{"compound": "Cs₂Li₂SnI₆", "space_group": "C2/m", "method": "r2SCAN+rVV10", "occupied I 5p band centre relative to the VBM [eV]": -1.67}
{"compound": "RbMo₃S₃", "space_group": "P6₃/m", "method": "r2SCAN meta-GGA", "⟨q_Bader⟩(Rb) [e]": 0.84, "⟨q_Bader⟩(Mo) [e]": 0.76, "⟨q_Bader⟩(S) [e]": -1.05}
{"compound": "SrCu₆Ge₂", "space_group": "P4/mmm", "method": "r2SCAN meta-GGA", "energy width ΔE of the hyperbolic window [eV]": 0.00, "average interband contribution to Im(ε) in the 800–2500 nm range": 34}
{"compound": "C₂₀H₁₀F₂N₂O₂", "space_group": "P2₁/c", "method": "r2SCAN+rVV10", "H–N nearest-neighbor distance [Å]": 1.03, "C–H nearest-neighbor distance [Å]": 1.08, "C–O nearest-neighbor distance [Å]": 1.24, "C–F nearest-neighbor distance [Å]": 1.35, "C–N nearest-neighbor distance [Å]": 1.36, "C–C nearest-neighbor distance [Å]": 1.37}
{"compound": "LiMgPdSb", "space_group": "F4̄3m", "method": "r2SCAN meta-GGA", "stiffness coefficient c11 [GPa]": 85.1, "stiffness coefficient c12 [GPa]": 76.6, "stiffness coefficient c44 [GPa]": 59.6}
{"compound": "MoCrAs₄", "space_group": "Cm", "method": "r2SCAN meta-GGA", "remark": "metallic, and in good metals electrons carry most of the heat", "K/μ": 1.30, "longitudinal sound velocity v_L [km/s]": 5.48, "v_t [km/s]": 3.37, "v_m [km/s]": 3.72, "Debye temperature [K]": 433, "minimum lattice thermal conductivity [W m-1 K-1]": 1.0}
{"compound": "Ba₃Pb₅", "space_group": "Cmcm", "method": "r2SCAN meta-GGA", "Pb–Pb nearest-neighbor distance [Å]": 3.17, "Ba–Pb nearest-neighbor distance [Å]": 3.54}
{"compound": "BiCoFeO₅", "space_group": "Pbam", "method": "r2SCAN+U", "B_0 [GPa]": 165}